Computed values

| Formula | Space group | Case | Method | Remark | Result |
|---|---|---|---|---|---|
| isolated Pt atom on a graphene sheet under 1.5% in-plane biaxial tensile strain | - | - | r²SCAN+rVV10 | this method missed its lab check on barriers | hopping diffusion barrier in the easiest direction 0.176 eV |
| amorphous In-Ga-Zn oxide (In:Ga:Zn = 1:2:1) | - | O atom (bonded to 1 In, 1 Ga and 1 Zn at 1.81 to 2.12 Å), defect-free, quenched sample 5 | LAK on r²SCAN geometries | such values missed their lab check; a learned potential made the glass | quadrupole coupling C_Q of ¹⁷O 3.58 MHz |
| Ge(111), with one H on each top Ge atom | - | band of the Ge-Si stretch of Si bonded to three C and Ge (mixed with the skeletal bend at Si bonded to three C and Ge; one mode per cell) at the reacting site after the step Ge-H* + SiMe3(NMe2) → Ge-SiMe3* + HNMe2, 1.2 nm² cell | rev-vdW-DF2 | the product may have lower forms | mean length of the stretching bonds 2.438 Å |
| hydroxyl-terminated monoclinic HfO2 (-111) (terminal OH: 2.3 nm⁻², bridging OH: 2.3 nm⁻², H2O: 2.3 nm⁻²) | - | N atom (in C9H17N2Zr; bonded to 2 C and Zr; N-C 1.45 Å, N-Zr 2.10 Å) of the adsorbed product of the step O-H* + ZrCp(NMe2)3 → O-Zr(C5H5)(NMe2)2* + HNMe2, coverage 0.76 × 10¹⁴ cm⁻² | r²SCAN ΔSCF on r²SCAN+rVV10 geometries | its lab check passed, but had no case like this; the product may have lower forms | core-level N 1s binding energy (from the vacuum level of the adsorbate-free surface, calibrated to one measured line) 401.98 eV |
| transition state of the gas-phase ligand exchange Pt(CH3)2(cod) + Al(CH3)2Cl → Pt(CH3)(cod)Cl + Al(CH3)3 | - | singlet path; cod: 1,5-cyclooctadiene | ωB97X-D3(BJ) | - | Pt-C distance (breaking bond) 2.79 Å; Pt-C Mayer bond order (breaking bond) 0.21; Al-Cl distance (breaking bond) 2.33 Å; Al-Cl Mayer bond order (breaking bond) 0.58; Pt-Cl distance (forming bond) 2.43 Å; Pt-Cl Mayer bond order (forming bond) 0.45 |
| m-zirconium oxide | - | vanadium substituting for Zr, M_tot = 0 μ_B at q = +1, M_tot = 1 μ_B at q = 0 | HSE06 | - | transition level above valence band (+1/0) 1.80 eV; transition level below conduction band (+1/0) 3.49 eV |
| cobalt disilicide | Fm-3m, #225 | vanadium in an interstitial position next to a vacant Co site, in a hole beside the vacant site | r2SCAN | - | relaxation volume (192-site supercell) 5.8 Å³; distance from the defect atom to the nearest Si atom 2.41 Å; distance from the V defect atom to the center of the vacant site 2.66 Å; Bader charge of the V defect atom 0.89 e |
| Ge dangling bond with three Ge back-bonds in the near-interface region of Ge(001) covered by GeO2 | - | 0.9 Å into the Ge from interface 1, total charge 0, reaction: Ge-H + NH3 → Ge-NH2 + H2 | HSE06 | one path at one site in one model; a route with other bond changes is lower; an end point may not be fully relaxed; not checked against measurements | energy of the transition state relative to the neutral passivated site alone and NH3 in the gas 2.58 eV |
| reaction Al(CH3)3* → Al(CH3)2* + CH3* on Al-terminated Al3Ta(110) precovered with 8.6 CH3O per nm² | - | A = 1.4 nm² | RPBE//rev-vdW-DF2 | this method puts whole depositions too far uphill; an adsorbed state may be short-lived; the surface itself rearranges; the layer rearranges into a higher form than its reference, and a lower one may exist; the layer has a lower arrangement that the search missed | reaction energy (each species adsorbed separately) 0.64 eV |
| a-Ga-Zn-O (cation ratio Ga:Zn = 1:2) | - | O atom (neighbours Zn at 1.81 Å (which has 3 O), Ga at 1.86 Å (4 O), Zn at 1.99 Å (4 O); 2.44 Å from the defect) at an O vacancy (charge +2; the missing O was bonded to 1 Ga and 3 Zn; nearest metals Ga at 2.1 Å, Zn at 2.4 Å, Zn at 2.4 Å, Zn at 2.6 Å and Zn at 3.3 Å) | r2SCAN | not checked against measurements; a learned potential made the glass; includes a lasting rearrangement of the glass; without the cell's charged background, about 0.2 eV higher per unit of positive charge; with the core hole its sign may differ | initial-state O 1s binding-energy shift (relative to its element's mean in the defect-free film) -0.46 eV; initial-state O 1s binding-energy shift (relative to the same atom without the defect) -0.64 eV |
| amorphous In-Ga-Zn oxide (In:Ga:Zn = 3:1:2) | - | O atom (bonded to 1 In, 1 Ga and 1 Zn; 2.78 Å from the defect) at an O vacancy holding two H (charge 0; as two H on metals; the missing O was bonded to 4 In; nearest metals In at 2.1 Å, In at 2.2 Å, In at 2.5 Å, In at 2.5 Å and Ga at 3.6 Å) | LAK on r²SCAN geometries | such values missed their lab check; a learned potential made the glass | quadrupole coupling C_Q of ¹⁷O 4.45 MHz |
| adsorbed MoO2Br2 on Mo(321) with preadsorbed Si at 5.4 atoms/nm² | - | A = 1.11 nm² | r²SCAN+rVV10//rev-vdW-DF2 | the same calculation in rev-vdW-DF2 missed its lab check on clean surfaces; it may split as it lands | adsorption energy (negative if bound) -4.53 eV |
| clean GaN(10-10) surface | - | F atom (bonded to N of the surface) of reacted SF6 (split into F3S (on N), F (on N) and 2 × F (on Ga)), coverage 1.01 × 10¹⁴ cm⁻² | HSE06 ΔSCF on r²SCAN+rVV10 geometries | not checked against measurements; other products may be lower; less sure, as electrons probably drifted into a level that the hole pulls down | core-level F 1s binding-energy shift (relative to F bonded to S in gaseous SF6) -4.26 eV |
| β-gallia | C2/m, #12 | Ca–Zn complex (Ca_Ga–Zn_Ga), charge -1, spin 1/2, on the Ga site with 4 O at a mean 1.84 Å and the Ga site with 6 O at a mean 2.00 Å, about C1 symmetry, nucleus: O with 3 Ga at 1.87 to 2.00 Å, 2.5 Å from the atom with the most spin | DD-PBE0 on HSE06 geometries | - | isotropic ¹⁷O hyperfine coupling a -34.1 MHz; axial ¹⁷O hyperfine coupling b (A∥ = a + 2b) -21.2 MHz; quadrupole coupling eQVzz/h of ¹⁷O 3.61 MHz; net spin on the atom (in its Voronoi cell) 0.120 electrons |
| reaction Ru(C2H5)Cp(CO)2* → Ru(cyclo[CCHCHCHCH])(C2H5)(CO)2* + H* on Ru(10-15) precovered with 4.1 C2H5 per nm² | - | A = 1.69 nm² | harmonic transition-state theory on r²SCAN+rVV10//rev-vdW-DF2 | the same calculation in rev-vdW-DF2 missed its lab check on clean surfaces' barriers; the barrier may be far too high, as the path may not begin at the reactant's lowest pose; may be too fast, as any rise to the separated fragments isn't counted | log10 of the forward rate constant in s⁻¹ (200 °C) 7.6; log10 of the forward rate constant in s⁻¹ (300 °C) 8.5; log10 of the forward rate constant in s⁻¹ (400 °C) 9.2 |
| amorphous In-Ga-Zn oxide (In:Ga:Zn = 2:1:3) | - | O atom (neighbours Ga at 1.85 Å (which has 4 O), Zn at 1.99 Å (4 O), Zn at 2.05 Å (4 O), Zn at 2.06 Å (4 O)), defect-free, quenched sample 3, 1 eV broadening, energy scale calibrated to ZnO's measured peak | r²SCAN with a full core hole | not checked against measurements; a learned potential made the glass | peak cross-section of the O K-edge absorption (1st of 2 peaks) 1.44 Mb; peak cross-section of the O K-edge absorption (2nd of 2 peaks) 1.13 Mb |
| H3O⁺-promoted hydrolysis of the Si–N bond of the Si3N4 model cluster Si(NH2)2(OH)-NHSiH3 in water | - | 6 extra explicit H2O, [etchant] = 1 M, associative pathway | ωB97M-V/SMD//B3LYP-D4 | this method missed its lab check | Gibbs energy of the reactant complex relative to the separated reactants (25 °C) -19.4 kJ/mol; Gibbs energy of the first transition state relative to the separated reactants (Si-O forms, 25 °C) 0.5 kJ/mol; Gibbs energy of the first intermediate relative to the separated reactants (adduct, 25 °C) -21.9 kJ/mol; Gibbs energy of the second transition state relative to the separated reactants (2 H transfers, 25 °C) -10.1 kJ/mol; Gibbs energy of the second intermediate relative to the separated reactants (adduct, 25 °C) -14.5 kJ/mol; Gibbs energy of the third intermediate relative to the separated reactants (adduct, 25 °C) -73.0 kJ/mol |
| Cl replacing Si at the coincidence-lattice interface between Si-terminated CoSi2(111) and Ta-terminated TaN(0001) in the WC structure | - | one impurity atom per 0.86 nm², near-coincidence match of 7:12 surface cells, in-plane rotation 10.9°, misfit accommodated by straining TaN -2.2% and -2.2% | PBEsol | the same calculation in r2SCAN missed its lab check; an idealized interface, with no sites tried inside the TaN; the conductor would break within itself first | Rice-Wang change in the work of separation per solute atom (negative if embrittling) (solute on the TaN fracture surface) -3.23 eV |
| breaking of the Si-O bond in Si(C(CH3)3)(OH)2-OSiH3 by HF and H3O⁺ in water (a low-k film or silane monolayer modelled as a cluster) | - | 3 more waters included explicitly, 1 mol dm⁻³ etchant with its components already associated, proceeds associatively, not by the lowest path found | PBE0-D3(BJ)/SMD//B3LYP-D4 | this method missed its lab check | Gibbs energy barrier at 25 °C (largest rise from the reactants or any minimum reached first) 79.0 kJ/mol |
| (101)-oriented alpha-cristobalite SiO2 with 4.9 Q3 Si-OH surface sites per nm² | - | band of the bend of OH bonded to Si (one mode per cell) at the reacting site before the step O-HfCl(OH)2* + H2O → O-Hf(OH)3* + HCl (earlier: HfCl4 binds at O-H and loses Cl as HCl, then H2O replaces the grafted group's Cl with OH, releasing HCl (twice)), simulation cell of 1.6 nm² | PBEsol | not checked against measurements; rough, from few k-points | infrared intensity (per cell, summed over both in-plane directions) 37 km/mol |
| amorphous In-Ga-Zn oxide (In:Ga:Zn = 5:1:6) | - | O atom (bonded to 3 In and 1 Zn; 3.81 Å from the defect) at an O vacancy holding one H (charge -1; as H on metal; the missing O was bonded to 2 In and 1 Ga; nearest metals Ga at 1.6 Å, In at 1.7 Å, In at 2.4 Å, Zn at 3.3 Å and Zn at 3.7 Å) | LAK on r²SCAN geometries | such values missed their lab check; a learned potential made the glass; it may ionize in a larger cell; metals trap two of the electrons, and in HSE06 such forms are almost never as stable as charge +1 | quadrupole coupling C_Q of ¹⁷O 1.73 MHz |
| ferroelectric Pca2_1 Hf0.5Zr0.5O2(001) film sandwiched between Ta-terminated TaN(111) electrodes under short-circuit conditions | - | 8 cation planes thick, ordered alloy, rock-salt TaN strained to fit the film, abrupt single-domain model, polarization counted from cubic fluorite, with 1 O removed for each outermost cation at its top interface, polarized toward the top interface | r²SCAN+rVV10 | not checked against measurements; an electrode reconstructed | out-of-plane zero-field polarization of the structure in the film's middle (counted from cubic fluorite) 48.7 μC/cm²; electric displacement field in the film's middle 47.5 μC/cm²; out-of-plane strain in the film's middle (relative to the bulk at the same in-plane lattice) 0.2 % |
| zirconium disilicide | Cmcm, #63 | In substituting for Zr | r2SCAN | - | Bader charge of In 0.63 e; magnetic moment of In 0 μB; relaxation volume 8.5 Å³; shortest In-Si distance 2.73 Å |
| β-Si3N4(0001) (NH2: 6.0 nm⁻², NH: 6.0 nm⁻²) | - | band of the Si-N stretch of NH2 bonded to Si (mixed with the motion of the slab's own bonds; 4 modes per cell) at the reacting site before the step Ru(chd)(CO)3 → Ru(chd)(CO)2* + CO (chd = 1,3-cyclohexadiene), simulation cell of 1.5 nm² | r²SCAN+rVV10 | such values missed their lab check in r2SCAN+rVV10 | harmonic wavenumber of the band's lowest mode 825 cm-1; harmonic wavenumber of the band's highest mode 846 cm-1; harmonic wavenumber (as seen by a field normal to the surface) 846 cm-1; harmonic wavenumber (as seen by a field parallel to the surface) 831 cm-1 |
| In2O3:P (Ia-3, [P] = 9.5×10²⁰ cm⁻³, 3.12% of In sites) | - | periodically repeated neutral dopants, site with 6 O neighbors and point symmetry 2, r2SCAN lattice constants of the pristine host, no SOC | LAK on r²SCAN geometries | not checked against measurements | shift on doping of the lowest level into which the valence band edge splits -0.420 eV; spectral weight of the lowest level into which the valence band edge splits 13 %; shift on doping of the second-lowest level into which the valence band edge splits -0.076 eV; spectral weight of the second-lowest level into which the valence band edge splits 44 %; shift on doping of the third-lowest level into which the valence band edge splits -0.013 eV; spectral weight of the third-lowest level into which the valence band edge splits 23 % |
| bare A face of InP(111) reconstructed with 2×2 periodicity | - | reaction Sb(CH3)3(g) → Sb(CH3)2* + CH3* (dissociative adsorption; Sb(CH3)2 goes to the P atom and CH3 to the In atom) at two bonded surface atoms (bare In and bare P), surface supercell of 1.80 nm² | transition-state theory on rev-vdW-DF2//r²SCAN+rVV10 | r2SCAN+rVV10 missed its lab check on barriers; a higher saddle may lie on the way; a spin crossing wasn't calculated; its electronic state is in doubt; the path was followed in a higher electronic state | log10 of the rate of crossing the barrier in s⁻¹ (from the gas at 1 Torr, per free site, 400 °C) -7.5; log10 of the rate of crossing the barrier in s⁻¹ (from the gas at 1 Torr, per free site, 550 °C) -6.0; log10 of the rate of crossing the barrier in s⁻¹ (from the gas at 1 Torr, per free site, 700 °C) -4.9; log10 of the rate constant of crossing the barrier in s⁻¹ (from the adsorbed state, 400 °C) 0.1; log10 of the rate constant of crossing the barrier in s⁻¹ (from the adsorbed state, 550 °C) 2.2; log10 of the rate constant of crossing the barrier in s⁻¹ (from the adsorbed state, 700 °C) 3.7 |
| metallic rhodium | Fm-3m, #225 | vacancy-assisted Sc migration, Rh-site substitutional–vacancy pair, vacancy also on the Rh site | RPBE on r²SCAN geometries | the same calculation in r2SCAN missed its lab check on differences between solutes | activation energy of diffusion with equilibrium vacancies 3.25 eV; activation energy of diffusion at a fixed vacancy concentration 1.49 eV |
| elemental silicon | - | Au–Cr complex (Au_Si–Cr_i), charge +1, spin 1, about C3v symmetry, nucleus: Si with 4 Si at 2.34 to 2.35 Å, 4.82 Å from the atom with the most spin, mean of 3 alike | HSE06 | may be spin-contaminated | net spin on the atom (in its Voronoi cell) -0.016 electrons; net s spin on the atom (in its PAW sphere) 0.001 electrons; net p spin on the atom (in its PAW sphere) -0.011 electrons |
| P6₃mc phase of InN with 1.39% of its nitrogen atoms replaced by sulfur (4.5×10²⁰ cm⁻³) | - | without spin-orbit coupling, periodic arrangement of neutral dopant atoms, undoped bulk r2SCAN cell dimensions | TASK on r²SCAN geometries | not checked against measurements | band velocity relative to the undoped band's (corrected for the array's band folding, at the Fermi surface) 1; spectral weight kept by the unfolded band (at the Fermi surface) 99 %; share of the band on S (at the Fermi surface) 0.5 %; share of the band on the replaced atom before doping (at the Fermi surface) 0.9 % |
| an extra Nb atom in amorphous W2C | - | relaxed from the largest voids, mean over sites | r2SCAN | this method missed its lab check; a learned potential made the glass; some hops end in hardly any well; single hops understate the barrier to diffusion | barrier of the easiest single hop 2.82 eV |
| rutile SnO2 | P42/mnm | Fe on Sn's site, net spin 3 μB at charge +1 and 4 μB at charge 0 | r2SCAN | a lower electronic state was found; such barriers missed their lab check, and real ones can be far lower | Marcus capture barrier (electron capture at charge +1) 0.08 eV; classical capture barrier from the configuration-coordinate curves (hole capture at charge 0) 0.03 eV; Marcus capture barrier (hole capture at charge 0) 0.03 eV |
| WF6 on TiN(111) capped by 1 ML F in the N lattice sites of the next layer | - | undissociated, 1.08 molecules/nm² | r²SCAN+rVV10 | an idealized termination | net Bader charge on the adsorbate -0.21 e; work function change on adsorption 0.89 eV |